DFT results

We ran ωB97X-D3(BJ) on the transition state of the gas-phase reaction HF + Si(NH2)(OSiH3)3 → NH3 + SiF(OSiH3)3 (singlet path; second reactant: a molecular model of an amino group on oxide; surface modeled: silicon oxynitride) and found that its length of the breaking H–F bond is 1.49 Å, its breaking-bond H-F MBO is 0.19, its length of the breaking Si–N bond is 1.85 Å, its breaking-bond Si-N MBO is 0.89, its H-N distance (forming bond) is 1.08 Å and its Mayer bond order of the forming H-N bond is 0.78.